Calculated properties

interstitial C near the SiO₂ interfaces with the +c and −c polar faces of 4H-SiC (interface model 3), d = 1.9 Å into 4H-SiC, interface 1, 4H-SiC (0001) (Si face)/SiO₂, q = +2: bonded to 1 C + 2 Si, q = -2: bonded to 4 Si
functional: HISS
remark: one site in one model; shallow levels aren't counted; the defect moves or rebonds away from this site; its depth differs with its charge
stable charge with the Fermi level at the VBM of 4H-SiC: 2 e
stable charge with the Fermi level at the CBM of 4H-SiC: -2 e